Calculated properties

HSE06+D3 run on ZrSnS4 [Pmc2_1], freestanding sheet, layer number N = 1 finished: energy of cleavage = 0.22 J/m^2
HSE12s run on ordered Mg0.2Cd0.8S [R3m] finished: theoretical band-gap energy = 2.45 eV
MACE-MPA-0 (machine-learned potential) run on Pd2Cu3 [C2/m], Ni substituting for Pd, 1 in 12 finished: substitution energy = 0.42 eV
r²SCAN+SOC run on Mg4La5Al (110) [P4/mmm], 10.9 Å thick film (remark: doubtful: it includes the strain energy of another functional's geometry) finished: γ_surf = 0.82 J/m^2
PBEsol run on rhombohedral Ni3Se2 [R32], (0001) surface, 4.7 Å film finished: workfunction = 5.20 eV
r2SCAN run on RuCo2Cu [I-4m2], neutral Ru-on-Cu antisite, 36-atom cell, from the pure elements finished: energy of formation = 0.59 eV
SCAN run on ordered Si0.5Ge0.3Sn0.2 [Cm], neutral tin monovacancy (next to 4 Ge), supercell size: 30 atoms, reference: pure elements (remark: doubtful: it includes the strain energy of another functional's geometry) finished: energy of formation = 2.68 eV
PBEsol run on aluminum (Al) [I4/mmm] finished: DOS within ~0.4 eV of E_F = 0.418 states/eV per atom
PBEsol run on Na2AcYSe4 [P2/m], neutral actinium antisite on the yttrium site, supercell size: 32 atoms, reference: pure elements finished: energy of formation = 0.03 eV
mTASK run on AuAlS2 [C2/c], (001) surface, 14.6 Å film finished: valence band maximum below the vacuum level = 5.60 eV
r2SCAN run on SnO2 [I41/amd] finished: electron band mass = 0.28 mₑ [experiment: SnO2 (P42/mnm): electron mass = 0.3 m_e (density-of-states)]
HSE06 run on PtNi5 (10-10) [P-3m1], 6.6 Å thick film finished: magnetization M = 0.85 μB per atom